DFT results

At the r2SCAN meta-GGA level, ZnSnN2 (R3m) (biaxial ε_∥ = -1%, (0001) plane) shows a calculated bandgap of 0.00 eV.

According to PBEsol0, rhombohedral BaTiO3 (biaxial ε_∥ = +4.5%, (0001) plane) has a calculated bandgap of 4.74 eV. Measurements on unstrained BaTiO3 (P4mm) find a band gap of 3.3 eV.